compound & system & theory & remark & result \\
\hline
rhombohedral lanthanum aluminate & Cu on the Al site (CuAl), most stable configuration of each charge state & DD-r2SCAN & rough, as the host's stress is far from linear; the supercell may bias an open shell's anisotropy; not checked against measurements & slope of the defect formation energy versus biaxial strain in the (001) plane (tensile positive) for charge state 0 -76 meV/%; dE_f/dε (uniaxial stress ∥ [100], tensile ε > 0, q = 0) -18 meV/% \\
thermal ALD of PtSi on Si-terminated PtSi(011) (axes b < a < c) from PtF6, then SiH3CH3 & doses: 10 Pa for 2 s then 100 Pa for 10 s, with 5 s purges & a mean-field microkinetic model on rev-vdW-DF2 (worse than guessing on published processes) & this model missed its lab check; some by-products' volatility is assumed; saturation is unsure, as dense layers rebuild the surface; by-products leave only because the model's crowding weakens their binding; self-limited growth; the amount may depend on the film's assumed reach & net Pt growth per cycle at 300 °C 3.6 atoms/nm²; net Si growth per cycle at 300 °C 3.4 atoms/nm²; net Pt growth per cycle at 400 °C 8.6 atoms/nm²; net Si growth per cycle at 400 °C 8.6 atoms/nm² \\